Task: estimate the HSE06 ΔSCF on r2SCAN geometries result for the V_O–V_O complex in zircon-type HfSiO4 (charge 0, atom: O with 1 Si at 1.64 Å and 2 Hf at 2.11 to 2.20 Å, 2.4 Å from the defect) (remark: such values missed their lab check).
Answer: O 1s core-level binding energy shift from the defect-free crystal 0.13 eV

Q: What does HSE06 on r2SCAN geometries give for an In atom (neighbours O at 2.09, 2.14, 2.20, 2.24, 2.27 and 2.58 Å; nearest metal Ga at 3.14 Å; 4.97 Å from the defect) at an O vacancy holding one H (charge 0; as H on metal; the missing O was bonded to 1 In, 1 Ga and 1 Zn; nearest metals Ga at 2.0 Å, In at 2.0 Å, Zn at 2.1 Å, Zn at 2.8 Å and Ga at 3.0 Å) in melt-quenched amorphous InGaZnO4 (quench rate 3 K/ps) (remark: a learned potential made the glass; it may ionize in a larger cell; this form is never the stable one in HSE06)?
A: The s-orbital spin population in the atom's PAW sphere is 0.004 electrons, the p-electron spin moment of the atom within its PAW sphere is 0.000 electrons and the on-site d spin population (PAW sphere) is 0.000 electrons.

Q: What does r2SCAN + transition-state theory give for interstitial hydrogen in amorphous indium gallium zinc oxide (In:Ga:Zn = 5:1:3) (168-atom sample no. 6) (remark: a learned potential made the glass; not checked against measurements)?
A: The hydrogen/deuterium diffusion coefficient ratio, D_H/D_D, at 100 °C is 1.5, the hydrogen/deuterium diffusion coefficient ratio, D_H/D_D, at 200 °C is 1.4, the hydrogen/deuterium diffusion coefficient ratio, D_H/D_D, at 300 °C is 1.3 and the hydrogen/deuterium diffusion coefficient ratio, D_H/D_D, at 400 °C is 1.3.

Q: What does DFT-HSE06 give for polar orthorhombic (Pca21) Hf0.5Zr0.5O2 with La on 6.25% of the cation sites, compensating vacancies on 1.56% of the O sites and uncompensated vacancies on 1.56% of the O sites (stress-free, one quasi-random Hf15Zr15La2O62 cell, single domain, axis 1 the long one and 3 along the polarization as counted from fluorite) (remark: not checked against measurements)?
A: The C11 is 328 GPa, the C22 is 372 GPa, the C33 is 370 GPa, the C23 is 121 GPa, the C13 is 97 GPa and the C12 is 126 GPa.

Task: estimate the RPBE//rev-vdW-DF2 result for the reaction Ir(C2H4)(Cp)* → Ir(C2H4)* + (Cp)* on Al/Ir-terminated IrAl(110).
Answer: activation energy (E_a) relative to the adsorbed reactant state 0.62 eV

Task: estimate the DFT-HSE06 result for Sc3Cu4Ge4 (space group Immm, No. 71) (r2SCAN structure, axes a < b < c).
Answer: specific Sharvin conductance, (111) plane 0.289 ×10¹⁵ S/m²

Q: What does ωB97M-V//r2SCAN+rVV10 give for the reaction O-H* + Si(OEt)4 → O-Si(OEt)3* + EtOH (first ligand exchange) on monoclinic HfO2(-111) with hydroxyl coverages of 2.3 OH/nm² (terminal) and 2.3 OH/nm² (bridging) (1.31 nm² cell) (remark: not checked against measurements)?
A: The adsorption energy before reaction (negative if bound) is -2.72 eV, the E(separated products) − E(separated reactants) is -1.76 eV, the reaction energy at the most stable site found, from separated reactants to separated products is -2.42 eV, the reaction energy excluding product desorption (separated reactants to adsorbed products) is -2.60 eV and the energy required to desorb the gaseous product is 0.85 eV.

Q: What does transition-state theory on RPBE//r2SCAN+rVV10 give for the reaction Ge-H* + WF6 → Ge-WF5* + HF (ligand exchange on a hydrogen-ended surface) on Ge(100)-(2×1):H, one H per surface dimer atom (1.28 nm² cell) (remark: not checked against measurements)?
A: The log rate (base 10, s⁻¹ per free site) with the gas at 1 Torr as the initial state, at 100 °C is -25.7, the log rate (base 10, s⁻¹ per free site) with the gas at 1 Torr as the initial state, at 200 °C is -20.0, the log rate (base 10, s⁻¹ per free site) with the gas at 1 Torr as the initial state, at 300 °C is -16.2 and the log rate (base 10, s⁻¹ per free site) with the gas at 1 Torr as the initial state, at 400 °C is -13.5.

Q: What does r2SCAN+rVV10 give for the removal of one surface atom as CuI2(g) on I/Cu(100) with 11.8 I atoms nm⁻² adsorbed on the originally clean surface (1.01 nm² cell) (remark: not checked against measurements; a rebuilt layer, which a real surface needn't reach; an upper bound)?
A: The lowest-energy removal cost among the sites examined, any ligands taken off the surface is 2.10 eV.

Task: estimate the a collision-limit estimate on r2SCAN-D4//PBE0-D3(BJ) result for the gas-phase reaction PdI2 → PdI + I (remark: not checked against measurements).
Answer: log10(k∞,max/s⁻¹) at 200 °C -5.4, log10(k∞,max/s⁻¹) at 300 °C -1.7 and log10(k∞,max/s⁻¹) at 400 °C 0.9

Q: What does DFT (LDA) give for a perovskite SrHfO3 supercell of 8 formula units with 1 Hf replaced by Al and another 1 by Ta (lowest arrangement found, stress-free, space group P-1, pseudocubic axes a ≤ b ≤ c, single domain at 0 K and fixed strain) (remark: the same calculation in r2SCAN+rVV10 missed its lab check)?
A: The average static permittivity ⟨ε_s⟩ is 36.7, the zero-frequency relative permittivity along a is 34.6, the static dielectric constant along b is 37.6 and the c-axis static dielectric constant is 37.9.

Task: estimate the DD-r2SCAN result for the point defect Ag_Si in c-Si (in its lowest form at each charge) (remark: the spin is unsure).
Answer: lowest eigenvalue of the elastic dipole tensor in charge state -1, with the Fermi level at the VBM (positive for lattice expansion) -6.8 eV, middle eigenvalue of the elastic dipole tensor, charge state -1, E_F at the valence band maximum (positive for lattice expansion) 6.5 eV and elastic dipole tensor, max. principal value (q = -1, E_F at VBM, > 0 for expansion) 6.5 eV